DFT results

[PBE0-D3(BJ)//ωB97X-D3(BJ)] gas-phase addition MoO2(acac)2 + HCl → MoO(acac)2(OH)Cl, acac: acetylacetonate (remark: not checked against measurements): ΔH_rxn at 298 K = -1.4 kJ/mol